Simulation summary

Q: What does TM give for CoO in R3m?
A: The magnetic moment is 0.00 μ_B/atom.

Q: What does HSE06 give for BaFe2Sb2 in I4/mmm (remark: not the ground state)?
A: The magnetic moment is 1.23 μ_B/atom.

Task: estimate the PBEsol result for ThCr2Si2-type GdIr₂Si₂ ((001)-plane biaxial strain: -2%).
Answer: magnetic moment 0.00 μ_B/atom

Q: What does r²SCAN+rVV10 give for Cd₂Mn₃SSe₄ in R3m (remark: not the ground state)?
A: The magnetic moment is 1.50 μ_B/atom.